formula & symmetry & method & result \\
\hline
Cd₂TaN₃ & #12 & GGA-PBEsol & mean distance from Cd to its 6 nearest neighbours 2.433 Å \\
ordered Mg₀.₁Cd₀.₁Zn₀.₈O & #65 & HSE & mean distance from Cd to its 6 nearest neighbours 2.222 Å \\
ordered Zn₀.₅Cd₀.₅SnSCl₂ & #12 & r2SCAN+rVV10 & mean distance from Cd to its 6 nearest neighbours 2.660 Å; mean distance from Zn to its 6 nearest neighbours 2.543 Å \\